Calculated properties

When monoclinic NaSb (space group P2₁/c, No. 14) is calculated with G₀W₀@r²SCAN, the fast impact-ionisation onset E_onset (electrons, G0W0) is 3.45 eV, the theoretical G0W0 band gap used for the impact ionization rates is 1.10 eV, the onset energy of fast impact ionization for holes (G0W0) is 2.7 eV and the G0W0 quasiparticle lifetime of electrons 15 eV above the conduction band minimum is 0.38 fs. When it is measured, the band gap is 0.8 eV (monoclinic, approximate).